DFT results

| Crystal | Symmetry | Theory | Remark | Result |
|---|---|---|---|---|
| CdSe7Zn6 | R3m | GGA-PBEsol | - | C13 38.85 GPa; C33 114.5 GPa; C44 22.26 GPa; Hill-averaged Poisson ratio 0.318; longitudinal sound speed in the polycrystalline material 4.229 km s⁻¹; S-wave velocity of the polycrystalline material 2.186 km s⁻¹ |
| BiTiZr | P4/nmm | PET-OMat-S (machine-learned potential) | doubtful: the cell is unstable against strain in DFT | C44 11.28 GPa; Hill-averaged Poisson ratio 0.384 |